DFT results

[r2SCAN-D4/SMD//B3LYP-D4] aqueous oxidation of the Si-B bond of SiH2(OH)-BH3⁻ (a cluster model of boron-doped silicon) by H2O2, etchant conc. 1 M, single-step oxidation, 3 added explicit H₂O (remark: this method missed its lab check): Gibbs free energy of the reactant complex relative to the separated reactants at 25 °C = 14.7 kJ/mol, Gibbs energy of the transition state relative to the separated reactants (Si-O forms, B-O forms, Si-B breaks, O-O breaks and H transfer, 25 °C) = 76.3 kJ/mol, ΔGPC relative to isolated reactants (T = 25 °C) = -463.9 kJ/mol
[PBEsol] clean Si(111)-2×2 with adatoms, band of the Si-H stretch of SiH bonded to four Si (one mode per cell) at the reacting site after the step BH3(g) → BH2* + H* (at an adatom and the nearest rest atom (bare Si and bare Si)), slab model with a cell area of 1.5 nm² (remark: the product may have lower forms): ω_harm = 2058 cm⁻¹
[PBEsol] alpha-quartz SiO2 (P3221), interstitial He (He_{i}) diffusion, path: the lowest for long-range travel along one line, charge 0 (remark: an unconfirmed saddle; not checked against measurements): lowest eigenvalue of the saddle-point elastic dipole tensor relative to the orientation-averaged ground state (positive for lattice expansion) = -1.7 eV, ΔP2 (ΔP1 ≤ ΔP2 ≤ ΔP3), principal values of the saddle-point elastic dipole minus the orientation-averaged ground-state dipole, positive = expansive = -0.3 eV, largest principal value of the saddle-point elastic dipole tensor relative to the orientationally averaged ground-state dipole tensor (positive for lattice expansion) = 2.3 eV
[r2SCAN] lanthanum-doped wurtzite AlN (8.33% of cation sites), zero stress, single Al44La4N48 SQS, lowest-energy unconstrained switching path found, 48 f.u. reversed (remark: not checked against measurements): energy barrier for polarization reversal = 51.1 meV per formula unit
[HSE06 on r2SCAN geometries] amorphous In-Ga-Zn oxide (In:Ga:Zn = 1:1:2), Zn atom (bonded to 4 O; 3.61 Å from the defect) at interstitial H (charge -1; as a hydroxyl; nearest metals Zn at 2.4 Å, Zn at 2.4 Å, Zn at 2.5 Å, Ga at 2.8 Å and In at 3.0 Å) (remark: such values missed their lab check; a learned potential made the glass; it may ionize in a larger cell; metals trap two of the electrons, and in HSE06 such forms are almost never as stable as charge +1): ⁶⁷Zn quadrupole coupling C_Q (eQV_zz/h) = 13.6 MHz
[harmonic transition-state theory on RPBE//rev-vdW-DF2] cyclo[C(C)CCHCHCHCH]* → cyclo[C(C)CCCHCHCH]* + H* on Ru(10-15): log₁₀ of the forward rate constant kf (s⁻¹) at 200 °C = 1.7, log₁₀ of the forward rate constant kf (s⁻¹) at 300 °C = 3.7, log₁₀ of the forward rate constant kf (s⁻¹) at 400 °C = 5.2, log10(k_rev/s⁻¹) at 300 °C, per site at unit coverages = 5.7
[ωB97M-V//ωB97X-D3(BJ)] reaction RhCl(CO)2(g) + SiH4(g) → Rh(SiH3)(CO)2(g) + HCl(g) (remark: not checked against measurements): enthalpy of reaction at 298 K = 27.0 kJ/mol, ΔGr at 1 bar and 100 °C = 25.3 kJ/mol, ΔGr at 1 bar and 200 °C = 24.9 kJ/mol, ΔGr at 1 bar and 300 °C = 24.5 kJ/mol, ΔGr at 1 bar and 400 °C = 24.0 kJ/mol
[transition-state theory on r2SCAN+rVV10] clean Si(001)-(2×1) surface, reaction SiH3CH3(g) → SiH2CH3* + H* (dissociative adsorption; SiH2CH3 goes to the C atom and H to the Si atom) at the two atoms of one dimer (bare Si and bare C), 2.36 nm² simulation cell (remark: this method missed its lab check on barriers): log10 r (r in s⁻¹ per free site), from the gas phase at 1 Torr and 400 °C = 3.6, log10 r (r in s⁻¹ per free site), from the gas phase at 1 Torr and 600 °C = 3.2, log10 r (r in s⁻¹ per free site), from the gas phase at 1 Torr and 800 °C = 3.0, log10 r (r in s⁻¹ per free site), from the gas phase at 1 Torr and 1000 °C = 2.9, log10[k(400 °C)/s⁻¹], starting from the adsorbed state = 11.1, log10[k(600 °C)/s⁻¹], starting from the adsorbed state = 11.3
[rev-vdW-DF2 on r2SCAN+rVV10 geometries] Si36O75H6 model of amorphous SiO2 with a 1:6 OH-to-Si ratio, reaction Si-OH + HF → Si-F + H2O of one molecule with one Si-OH bond, lowest identified by screening such bonds (remark: barely checked against measurements; the glass is a bond-switching model; probably about 0.2 eV too low, to judge by coupled cluster on molecules): relative TS energy ΔETS (w.r.t. the gas-phase reactant and guest-free glass) = 0.35 eV
[r2SCAN+rVV10] amorphous Al2O3 with 7.2 OH per nm², reaction Hf(MeCp)2Me2 → Hf(MeCp)2Me* + Me* (Hf(MeCp)2Me2 = dimethylbis(methylcyclopentadienyl)hafnium), 2.22 nm² cell (remark: not checked against measurements; one patch of a glass that a learned potential made; the slab has a lower form): energy of the adsorbed products relative to the separated reactants, with surface annealing = -0.42 eV
[HSE06] ordered Hf0.5Zr0.5O2 (Pc), C on the O site, polar orthorhombic phase, Hf and Zr in alternate (001) planes, charge +3, spin 1/2, on the O site with 2 Hf and 2 Zr at a mean 2.19 Å, about C1 symmetry, nucleus: Zr with 6 O at 2.06 to 2.19 Å and 1 C at 2.32 Å, 2.32 Å from the atom with the most spin: CQ(⁹¹Zr) = 18.6 MHz, electric field gradient asymmetry parameter = 0.16, ∫(ρ↑ − ρ↓) dV over the atom's Voronoi cell = 0.077 electrons, Ns↑ − Ns↓ in the atom's PAW sphere = 0.007 electrons, net p-electron spin within the atom's projector augmented-wave sphere = 0.002 electrons, Nd↑ − Nd↓ in the atom's PAW sphere = 0.054 electrons
[PBE0-D3(BJ)] gas-phase reaction BMe2Br → BMe2 + Br: B-Br bond distance to the departing ligand in the reactant complex = 1.935 Å, total Wiberg-Mayer bond order to the leaving ligand = 1.20, relaxed force constant of the breaking bond = 245 N/m, Bader charge of the leaving ligand in the reactant = -0.64 e, vertical electronic dissociation energy (unrelaxed fragments) = 460 kJ/mol
[RPBE//rev-vdW-DF2] CCCHCC* → CHCC* + C2* step on the ScSi(010) slab with Sc and Si in its terminating layer (bulk axis order c < a < b) (remark: not checked against measurements; the program warned about an electronic state): reaction energy at infinite separation of the adsorbed species = -0.07 eV
[r2SCAN+rVV10 with spin–orbit coupling] free-standing monolayer SnSe (puckered) (remark: such values missed their lab check): valence band maximum vs. vacuum = -4.64 eV
[LC-ωPBE-D3(BJ)/SMD//B3LYP-D4] aqueous-phase reaction of HF with SiH2(OH)-Si(OH)3 (Si cluster model) that breaks the Si-Si bond, 1 M etchant, 3 more waters treated explicitly, associative channel (remark: this method missed its lab check; in ωB97M-V/SMD it lies below a neighboring minimum, so is no barrier from that side): Gibbs free energy of TS3 (3 H transfers) relative to the separated reactants at 25 °C = 87.6 kJ/mol
[transition-state theory on r2SCAN-D4//PBE0-D3(BJ)] gas-phase reaction Ti(iPr)Cl3 → TiHCl3 + propene (remark: not checked against measurements; the saddle lies below the separated products): log10 of the high-pressure-limit rate constant in s⁻¹ at 200 °C = -2.3, log10 of the high-pressure-limit rate constant in s⁻¹ at 300 °C = 0.3, log10 of the high-pressure-limit rate constant in s⁻¹ at 400 °C = 2.2